Within r2SCAN, the 8 Ga atoms in amorphous oxide with a metal composition of In:Ga:Zn = 5:1:3 (defect-free quenched configuration #1) (remark: not checked against measurements; a learned potential made the glass) is found to have a standard deviation over atoms of the initial-state Ga 1s shift of 0.25 eV, a lowest initial-state Ga 1s binding-energy shift (relative to their mean) of -0.42 eV and a highest initial-state Ga 1s binding-energy shift (relative to their mean) of 0.37 eV.

The 24 Ga atoms in amorphous gallium zinc oxide with an atomic Ga:Zn ratio of 1:2 (defect-free quenched configuration #2) was studied in r2SCAN (remark: not checked against measurements; a learned potential made the glass), where its standard deviation over atoms of the initial-state Ga 1s shift equals 0.32 eV, its lowest initial-state Ga 1s binding-energy shift (relative to their mean) equals -0.63 eV and its highest initial-state Ga 1s binding-energy shift (relative to their mean) equals 0.58 eV.

The 24 Ga atoms in amorphous InGaZnO4 (cooled at 3 K/ps) (defect-free, quenched sample 7) was studied in r2SCAN (remark: not checked against measurements; a learned potential made the glass), where its standard deviation over atoms of the initial-state Ga 1s shift equals 0.30 eV, its lowest initial-state Ga 1s binding-energy shift (relative to their mean) equals -0.51 eV and its highest initial-state Ga 1s binding-energy shift (relative to their mean) equals 0.65 eV.

Within r2SCAN, the 6 Ga atoms in amorphous oxide with a metal composition of In:Ga:Zn = 5:1:6 (defect-free quenched configuration #4) (remark: not checked against measurements; a learned potential made the glass) is found to have a standard deviation over atoms of the initial-state Ga 1s shift of 0.16 eV, a lowest initial-state Ga 1s binding-energy shift (relative to their mean) of -0.20 eV and a highest initial-state Ga 1s binding-energy shift (relative to their mean) of 0.20 eV.